Simulation summary

1. tetragonal BaMg2Si2 (#139): HSEsol density of states within about 0.2 eV of the Fermi level 0.131 states/eV per atom
2. YPd2Si (P63/mmc), (10-10) surface, 3.7 Å film: SCAN+rVV10 density of states within about 0.2 eV of the Fermi level 0.575 states/eV per atom
3. Sr4CaZn (P4/mmm), (101) surface, 11.5 Å film: WC density of states within about 0.2 eV of the Fermi level 1.432 states/eV per atom
4. TaAu5, film, in (10-10) orientation,, approximately 13 Å in thickness, {11-20}-oriented with respect to the parent hexagonal axes: r2SCAN density of states within about 0.2 eV of the Fermi level 0.547 states/eV per atom
5. 1T-PdSe2 (P-3m1), sheet, 4 layers: r2SCAN+D3(BJ) density of states within about 0.2 eV of the Fermi level 0.377 states/eV per atom
6. monoclinic ordered Ti2In0.5Ga0.5 (#12): r2SCAN+SOC density of states within about 0.2 eV of the Fermi level 0.736 states/eV per atom
7. tetragonal IrNiCu4(110) (#123), 9.2 Å thick: BEEF-vdW density of states within about 0.2 eV of the Fermi level 1.063 states/eV per atom
8. hexagonal ScSe(11-20) (#187), 9.0 Å thick: PBEsol density of states within about 0.2 eV of the Fermi level 0.869 states/eV per atom